Calculated properties

AM05 run on Ba2AlTe4 [P21/m] (remark: doubtful) finished: DOS within ~0.4 eV of E_F = 0.053 states/eV per atom
PBEsol run on Ba₆PtSb₂ [P31m, no. 157], substitutional Pb impurity at the Sb site, 1 in 6 finished: DOS within ~0.4 eV of E_F = 0.903 states/eV per atom
TM run on AlB2-type TaB2 [P6/mmm], V substituting for Ta, 1 in 8 finished: DOS within ~0.4 eV of E_F = 0.323 states/eV per atom
r2SCAN run on Ca₂Rh₃Pt [R3̄m, no. 166], substitutional Ba impurity at the Ca site, 1 in 8 finished: DOS within ~0.4 eV of E_F = 0.779 states/eV per atom
HSE12s run on CaCu₂In [Pmma, no. 51], neutral In vacancy, 32-atom cell finished: DOS within ~0.4 eV of E_F = 0.344 states/eV per atom
r2SCAN+SOC run on La2Pd5Zn2 [P4/mmm], Ba substituting for La (16-fold site), 1 in 8 finished: DOS within ~0.4 eV of E_F = 0.396 states/eV per atom
PBEsol run on LaAu₂Ge₂ [I4/mmm, no. 139], substitutional Ag impurity at the Au site, 1 in 10 finished: DOS within ~0.4 eV of E_F = 0.287 states/eV per atom
rMS-RPBEl run on HfPtAl [P6̄2c, no. 190], neutral Pt vacancy (10-fold site), 36-atom cell finished: DOS within ~0.4 eV of E_F = 0.435 states/eV per atom